[HSE06] wurtzite ZnO (P63mc), Os on Zn's site, charge +1, spin 3/2, about Cs symmetry, nucleus: Zn with 4 O at 1.95 to 1.97 Å, 3.53 Å from the atom with the most spin, mean of 2 alike (remark: the ground state is unsure; the isotropic part lacks core polarization): ⁶⁷Zn HFC tensor eigenvalue of least magnitude = 2.64 MHz, intermediate-magnitude principal value of the ⁶⁷Zn hyperfine tensor = 2.99 MHz, ⁶⁷Zn principal hyperfine coupling constant (largest in magnitude) = 3.50 MHz
[HSE06] alpha-aluminum oxide (R-3c), nearest-neighbor Mg_{Al}–Zn_{Al} pair, charge +1, spin 3/2, about C1 symmetry, nucleus: Zn with 5 O at 1.90 to 2.07 Å, part of the defect, 5.62 Å from the atom with the most spin (remark: the isotropic part lacks core polarization): ⁶⁷Zn HFC tensor eigenvalue of least magnitude = -30.3 MHz, intermediate-magnitude principal value of the ⁶⁷Zn hyperfine tensor = -30.9 MHz, ⁶⁷Zn principal hyperfine coupling constant (largest in magnitude) = -44.3 MHz
[HSE06] hexagonal gallium(III) nitride, nearest-neighbor Cd_{Ga}–Zn_{Ga} pair, charge -1, spin 1/2, about C1 symmetry, nucleus: Zn with 4 N at 2.00 to 2.02 Å, part of the defect, 2.01 Å from the atom with the most spin (remark: the isotropic part lacks core polarization): ⁶⁷Zn HFC tensor eigenvalue of least magnitude = -23.9 MHz, intermediate-magnitude principal value of the ⁶⁷Zn hyperfine tensor = -30.4 MHz, ⁶⁷Zn principal hyperfine coupling constant (largest in magnitude) = -40.0 MHz
[HSE06] wurtzite aluminum nitride (P63mc), Zn_{Al}, charge 0, spin 1/2, about C3v symmetry, nucleus: Zn with 4 N at 1.97 to 2.23 Å, part of the defect, 2.23 Å from the atom with the most spin (remark: the isotropic part lacks core polarization): ⁶⁷Zn HFC tensor eigenvalue of least magnitude = -32.4 MHz, intermediate-magnitude principal value of the ⁶⁷Zn hyperfine tensor = -58.4 MHz, ⁶⁷Zn principal hyperfine coupling constant (largest in magnitude) = -58.4 MHz